isolated neutral C–Re atom pair, head-on impact, CM-frame energies, lowest electronic state obtained by scalar-relativistic CCSD(T) (remark: not checked against measurements) -> distance of closest approach (at 300 eV) 0.641 Å, distance of closest approach (at 1000 eV) 0.4406 Å, distance of closest approach (at 3000 eV) 0.2932 Å
an isolated pair of neutral Zn and La atoms, lowest electronic state found, head-on collision, by centre-of-mass energy by scalar-relativistic ωB97M-V (remark: not checked against measurements) -> distance of closest approach (at 1000 eV) 0.650 Å, distance of closest approach (at 3000 eV) 0.4632 Å